Calculated properties

Compound; Space group; Functional; Fermi-level DOS projected onto Sn 5s orbitals (per eV per Sn atom); Fermi-level DOS projected onto Sn 5p orbitals (per eV per Sn atom); Fermi-level DOS projected onto P 3p orbitals (per eV per P atom); Fermi-level DOS projected onto Se 4p orbitals (per eV per Se atom)
Sn4PSe3; P2/c; r²SCAN+rVV10; 0.17; 0.17; 0.40; 0.27